HfTi3N4 (R-3m), neutral Ti vacancy (site 1 of 2), 32-atom cell by DFT (LDA) → density of states within about 0.4 eV of the Fermi level 0.344 states/eV per atom
ordered Zr0.5Ti0.5N (R-3m), W_Ti, 1 in every 7 substituted by DFT (PBE) → density of states within about 0.4 eV of the Fermi level 0.414 states/eV per atom
ordered W0.25Mo0.75 (R-3m) by DFT (r2SCAN) → density of states within about 0.4 eV of the Fermi level 0.550 states/eV per atom
CsRb3Au7Sn2 (R3m) by PBE+D3(BJ) → density of states within about 0.4 eV of the Fermi level 0.253 states/eV per atom
Ni2TlS2 (I4/mmm) by DFT (LDA) → density of states within about 0.4 eV of the Fermi level 0.930 states/eV per atom
TaNbVN3 (P3m1), neutral V vacancy, 24-atom cell by DFT (PBEsol) → density of states within about 0.4 eV of the Fermi level 0.364 states/eV per atom, spin polarisation near the Fermi level 18.48 %, net spin moment of the cell 1.292 μB, largest spin moment on one atom 0.392 μB
ordered Ta0.5Nb0.5N (Pmm2), neutral Nb_Ta, simulation box of 32 atoms by AM05 → density of states within about 0.4 eV of the Fermi level 0.096 states/eV per atom
TaWMoP3 (P3m1), neutral Mo_W, simulation box of 24 atoms by DFT (LDA) → density of states within about 0.4 eV of the Fermi level 0.411 states/eV per atom